First-principles data

Compound	Space group	Case	Theory	Mean outward displacement of first-shell atoms from the defect site [Å]	Maximum host-atom displacement [Å]
Ti$_3$VSi$_2$Ge$_2$	Pmmm	neutral Ge vacancy defect, supercell size: 32 atoms	r2SCAN	-0.056	0.168